Formula & Symmetry & Method & Result \\
\hline
PbPdPt2O6 & Cmmm & GAM & DOS near E$_F$ (about ±0.2 eV) 0.478 states/eV per atom; G$_{VRH}$ 52.87 GPa; E$_{VRH}$ 141.6 GPa; ν (Hill average) 0.339; isotropic aggregate V$_P$ 4.646 km/s; transverse sound velocity v$_t$ of the polycrystalline aggregate 2.294 km/s \\
CaFeCoP$_2$ & I-4m2, no. 119 & MACE-MPA-0 (machine-learned potential) & V/N 14 A^3/atom \\